Compound; Space group; Case; Functional; Result
cubic GdCoPd12; Fm-3c; -; PBE+U; ΔHf -0.11 eV atom⁻¹
Th2S3-type Ti2O3; -; +1% (001) biaxial strain; GFN1-xTB (tight binding); "E(ε) − E(0) 1.823 meV/atom; ⟨σ∥⟩ (tension positive) 3.088 GPa"